{"compound": "clean GaN (112̄0)", "system": "neutral Sn atom on Ga's site, in-plane supercell area 1.14 nm²", "method": "r2SCAN+rVV10", "mean bond distance from Sn in the top atomic layer to neighbouring host atoms [Å]": 2.10, "d_mean of the Sn–host bonds, Sn in the 2nd atomic layer [Å]": 2.05, "d_mean of the Sn–host bonds, Sn in the 3rd atomic layer [Å]": 2.05, "average Sn bond length to host neighbours, 4th atomic layer [Å]": 2.05, "average bond length between Sn and its host neighbors in the fifth atomic layer [Å]": 2.05}